Simulation summary

Compound & Space group & Case & Theory & Result \\
\hline
(110)-oriented TiPtAu surface & I4mm & t_film = 11.8 Å & LDA & DOS near E_F (about ±0.2 eV) 0.592 states/eV per atom \\
Ba2SrMg & P4/mmm & (110) surface, 15.3 Å film & GGA-PBEsol & DOS near E_F (about ±0.2 eV) 1.387 states/eV per atom \\
Ti4IrCu & - & (110) film, about 8 Å thick, with Au for the outermost Cu & BEEF-vdW & DOS near E_F (about ±0.2 eV) 1.059 states/eV per atom; spin polarization near E_F 17.27 %; highest spin moment of any atom 0.632 μ_B \\
ZrGa2Al3 & - & (001) film, ca. 12 Å thick, in the ordered crystal's own setting & LDA & DOS near E_F (about ±0.2 eV) 0.351 states/eV per atom \\